Computed values

In experiments on Al1 F6 Li1 Sr1 (P-31c), the optical gap is 10.4 eV (optical absorption edge). We ran r2SCAN0 on Al1 F6 Li1 Sr1 (space group P-31c, #163) and found that its computed Eg (direct) is 11.12 eV. In experiments on MgFe2O4 (spinel, Fd-3m), the saturation moment per atom is 0.157 μB. When inverse spinel MgFe2O4 (space group Imma, #74) is calculated with HSEsol, the magnetic moment is 0.00 Bohr magnetons per atom.